DFT results

compound & space group & system & functional & remark & result & experimental value \\
\hline
SrZnSO5 & #15 & - & LDA & doubtful: it includes the strain energy of another functional's geometry & heat of formation -1.89 eV per atom & - \\
Hf4O & #221 & - & r²SCAN+SOC & - & average volume per atom 18.1 Å³/atom & - \\
rhombohedral BiFeO3 & - & biaxial ε∥ = +2%, (10-10) plane & r²SCAN & - & maximum local spin moment 3.880 μ_B; strain energy per atom 3.597 meV per atom; average of the two in-plane principal stresses (tension taken as positive) 2.190 GPa & unstrained BiFeO3 (R3c): ordered moment = 3.8 μB (for Fe, approximate) \\
CaCuSiGe2 & I4mm & - & r²SCAN & - & e-ph resistivity at 300 K (I ∥ ab) 13.14 micro-ohm cm; phonon-limited resistivity along the c axis at 300 K 67.00 micro-ohm cm; dimensionless electron–phonon coupling λel-ph 0.490; electron mean free path λ (300 K) 11.76 nm & - \\
SrZrO2S & #99 & - & SevenNet-l3i5 (machine-learned potential) & - & lowest optical phonon frequency at Γ (imaginary shown as negative) 128.8 cm-1 & - \\
LaAgMo2O8 & #82 & - & MGGAC & - & electron effective mass m* 1.67 m_e & - \\
Zr3Rh2AuAl3 & #189 & - & SCAN & - & heat of formation -0.98 eV per atom & - \\
sinoite (Si2N2O) & - & [001], [100] shear strain component = +1.12% & r²SCAN & - & strain energy per atom 0.296 meV per atom; shearing stress 0.715 GPa & - \\
TaMnIrAl & #216 & - & r²SCAN & without LO-TO splitting & maximum zone-center phonon frequency (no LO-TO splitting) 319 cm-1 & - \\
antiperovskite La3AlC & - & - & HSEsol & - & electronic density of states near the Fermi level (within about 0.2 eV) 0.499 states/eV per atom & - \\
Ti6Se5O & #189 & - & r²SCAN & - & heat of formation -1.35 eV per atom & - \\
PbGe3 & #122 & - & r²SCAN & - & calculated density 6.543 g/cc; nearest-neighbor distance averaged over all atoms 2.541 Å; lattice constant a 6.021 Å; c 11.91 Å; ⟨d⟩ from the Pb site to its 4 NNs 2.726 Å & - \\
ZrTiPt & #129 & - & r²SCAN & - & lowest optical phonon frequency at Γ (imaginary shown as negative) 76.60 cm-1 & - \\
Ta3C2As & #194 & - & r²SCAN+D3(BJ) & - & electronic density of states near the Fermi level (within about 0.4 eV) 0.408 states/eV per atom & - \\
NaAgIn2Se3Te & #1 & - & r²SCAN & - & harmonic mean of the directional hole effective masses 0.366 m_e; highest Γ-point phonon frequency of the simulation cell 213.5 cm-1 & - \\
Zr3TiN4O2 & #8 & - & HSE06 & - & theoretical electronic band gap 2.36 eV & - \\
CrAl4 & #229 & - & LDA & - & average volume per atom 17.4 Å³/atom & - \\
TiRuPtAl & #216 & - & LDA & doubtful: the cell is unstable against strain in DFT & elastic stiffness constant C11 148.4 GPa; elastic stiffness constant C12 275.4 GPa; elastic stiffness constant C44 101.4 GPa & - \\
YScIn2N4 & #8 & - & GGA-PBEsol & - & bulk modulus K 180 GPa & - \\
Sn2GeSi7 & #44 & - & TASK & - & electron effective mass m* 0.29 m_e & - \\
TaMoCo6 & #187 & - & GGA-PBEsol & - & electronic density of states near the Fermi level (within about 0.2 eV) 0.995 states/eV per atom & - \\
CuAl5 & #47 & - & mBEEF & - & average volume per atom 15.0 Å³/atom & - \\
MoNbAl2 & P4/mmm & - & LDA & - & average volume per atom 15.3 Å³/atom & - \\
Ba3BSbO3 & #194 & - & PET-OMat-S (machine-learned potential) & - & bulk modulus K 39 GPa & - \\